Computed values

Task: estimate the HSE06 result for an O vacancy near the SiO2 interface on the polar faces of 4H-SiC (model 3) (3.8 Å into the amorphous SiO2 from interface 1, the Si face, (0001), of 4H-SiC against SiO2, at a site bonded to 2 Si) (remark: one site in one model; a metastable level; includes a wider rearrangement of the stack; the carrier is trapped on other atoms nearby; its rebonding leaves an atom further out short of a bond; this method missed its lab check).
Answer: (+1/0) charge transition level above the VBM of 4H-SiC 0.68 eV, depth of the +1/0 charge transition level below the conduction band edge of 4H-SiC 2.46 eV, Fermi level above the amorphous SiO2 VBM at which charge states +1 and 0 have equal formation energy 3.31 eV and trap level (+1/0) below E_C of a-SiO2 4.16 eV